Calculated properties

compound & symmetry & case & theory & remark & result \\
\hline
KCuH$_{3}$ & I4/mcm, #140 & Ba-for-K substitution, substituted fraction x = 1/8 & DFT-LDA & doubtful: it includes the strain energy of another functional's geometry & ΔE$_{sub}$ -1.8 eV \\
rock-salt InTe(110) & - & 8.7 Å thick & revPBE+D3(BJ) & - & E$_{vac}$ − E$_{F}$ 4.3 eV \\
Sn$_{3}$GeSi$_{8}$ & P1, #1 & - & DFT (PBEsol) & doubtful: the gap is so narrow that the bands may be inverted & directionally averaged hole effective mass (harmonic mean) 0.148 m₀ \\
NiHI(11-20) & P6$_{3}$/mmc, #194 & 6.6 Å thick & DFT (PBE) & - & E$_{vac}$ − E$_{F}$ 5.2 eV \\
Hf2P2S & P-3m1 & (11-20) surface, 5.6 Å film & PET-OMat-S+D3(BJ) (machine-learned potential) & - & surface formation energy 1.1 J/m2 \\
In2AlSb2As & P3m1 & (11-20) surface, 8.9 Å film & DFT-LDA & doubtful: it includes the strain energy of another functional's geometry & surface formation energy 0.6 J/m2 \\
Au$_{5}$Ag(100) & C2/m, #12 & 21.5 Å thick & DFT (PBE) & - & mean nearest-neighbour (NN) spacing 2.918 Å; distance between the top and bottom atomic planes of the slab 19.19 Å; min. internuclear distance 2.905 Å \\
ZrHf$_{2}$TiO$_{8}$ & P-1, #2 & - & MACE-MPA-0 (machine-learned potential) & - & formation energy -3.5 eV per atom \\